First-principles data

Compound, System, Method, Remark, Result
α-cristobalite SiO2(101) with a single-silanol density of 4.9 nm⁻², "reaction Ta-O-H* + SiCl4 → Ta-O-SiCl3* + HCl (next cycle's ligand exchange; following O-H* + TaCl5 → O-TaCl4* + HCl and then O-TaCl4* + H2O → O-TaCl3(OH)* + HCl and then O-TaCl3(OH)* + H2O → O-TaCl2(OH)2* + HCl and then O-TaCl2(OH)2* + H2O → O-TaCl(OH)3* + HCl and then O-TaCl(OH)3* + H2O → O-Ta(OH)4* + HCl; the grafted Ta is bonded to one O and one OH of the surface), in-plane supercell area of 1.63 nm²", transition-state theory on HSE06-D3(BJ)//r²SCAN+rVV10, r2SCAN+rVV10 missed its lab check on barriers, "log10 of the rate constant of crossing the barrier in s⁻¹ (from the adsorbed state, 300 °C) 8.3; log10 of the rate constant of crossing the barrier in s⁻¹ (from the adsorbed state, 400 °C) 9.1"
bare β-Si3N4(0001), "reaction ZrCp(NMe2)3 → Zr(C5H5)(NMe2)2* + NMe2* (dissociative adsorption), in-plane supercell area of 1.50 nm²", transition-state theory on RPBE//r²SCAN+rVV10, r2SCAN+rVV10 missed its lab check on barriers, "log10 of the rate constant of crossing the barrier in s⁻¹ (from the adsorbed state, 100 °C) -2.4; log10 of the rate constant of crossing the barrier in s⁻¹ (from the adsorbed state, 200 °C) 0.8; log10 of the rate constant of crossing the barrier in s⁻¹ (from the adsorbed state, 300 °C) 2.8; log10 of the rate constant of crossing the barrier in s⁻¹ (from the adsorbed state, 400 °C) 4.3"